1. Hg in a 400 nm thick Ga$_{21}$In$_{15}$N$_{36}$ layer doped to 3 × 10¹⁶ cm⁻³: drift-diffusion with HSE06 capture coefficients and PBE+U band edges corrected to HSE06 open-circuit voltage 1.48 V